According to DFT (r2SCAN), BaCuV₂O₇ (#62) has an electron density-of-states effective mass of 6.5 m_0, an effective DOS Nc (T = 300 K) of 4.2e+20 per cm³, an E(next same-spin CB) − E(lowest CB) of 0.00 eV, an energy offset to the CBM of the other spin channel of 1.22 eV, a hole effective mass mh* of 27 m_0 and a mdh* of 16 m_0. At the r²SCAN+rVV10 level, C₁₆H₂₀MnN₈O₆ (#2) shows an electron density-of-states effective mass of 4.2 m_0, an effective DOS Nc (T = 300 K) of 2.2e+20 per cm³, an E(next same-spin CB) − E(lowest CB) of 0.29 eV, an energy offset to the CBM of the other spin channel of 0.02 eV, a hole effective mass mh* of 31 m_0 and a mdh* of 10 m_0. At the r²SCAN+U level, BaFe₂Nb₂O₉ (#42) shows an electron density-of-states effective mass of 6.4 m_0, an effective DOS Nc (T = 300 K) of 4e+20 per cm³, an E(next same-spin CB) − E(lowest CB) of 0.18 eV, a hole effective mass mh* of 2.9 m_0, a mdh* of 5.0 m_0 and a VB effective density of states at 300 K of 2.8e+20 per cm³. At the DFT (r2SCAN) level, Li4PbCu3F12 (Im-3) shows an electron density-of-states effective mass of 39 m_0, an effective DOS Nc (T = 300 K) of 6e+21 per cm³, an E(next same-spin CB) − E(lowest CB) of 0.00 eV, an energy offset to the CBM of the other spin channel of 3.49 eV, a hole effective mass mh* of 3.0 m_0 and a mdh* of 1.8 m_0.